Simulation summary

Q: What does PBE+U give for Rb4CoVO6 in Amm2?
A: The calculated gap between occupied and unoccupied bands at the sampled k-points (may overestimate the band gap, reported as 0 below 0.1 eV) is 1.68 eV.

Q: What does PBE+U give for MgEu2Hg2 in P4/mbm?
A: The calculated gap between occupied and unoccupied bands at the sampled k-points (may overestimate the band gap, reported as 0 below 0.1 eV) is 0.00 eV.

Q: What does PBE+U give for RbMnSbO4 in Pnma?
A: The calculated gap between occupied and unoccupied bands at the sampled k-points (may overestimate the band gap, reported as 0 below 0.1 eV) is 1.37 eV.

Q: What does r²SCAN give for LaMnSO6 in C2/c?
A: The calculated gap between occupied and unoccupied bands at the sampled k-points (may overestimate the band gap, reported as 0 below 0.1 eV) is 0.71 eV.

Task: estimate the r²SCAN result for Li3FeNi4O8 in C2/m.
Answer: calculated gap between occupied and unoccupied bands at the sampled k-points (may overestimate the band gap, reported as 0 below 0.1 eV) 0.00 eV

Q: What does GGA-PBE give for Li2Ni5Ga3 in Cmcm?
A: The calculated gap between occupied and unoccupied bands at the sampled k-points (may overestimate the band gap, reported as 0 below 0.1 eV) is 0.00 eV.

Q: What does r²SCAN give for BaCo2Ge2O7 in Cmcm?
A: The calculated gap between occupied and unoccupied bands at the sampled k-points (may overestimate the band gap, reported as 0 below 0.1 eV) is 1.54 eV.

Q: What does GGA-PBE give for VFeNiB in I-4?
A: The calculated gap between occupied and unoccupied bands at the sampled k-points (may overestimate the band gap, reported as 0 below 0.1 eV) is 0.00 eV.

Q: What does PBE+U give for Rb2KMn2O4 in Cmcm?
A: The calculated gap between occupied and unoccupied bands at the sampled k-points (may overestimate the band gap, reported as 0 below 0.1 eV) is 0.00 eV.

Task: estimate the r²SCAN result for CdFeF5 in P21/c.
Answer: calculated gap between occupied and unoccupied bands at the sampled k-points (may overestimate the band gap, reported as 0 below 0.1 eV) 2.43 eV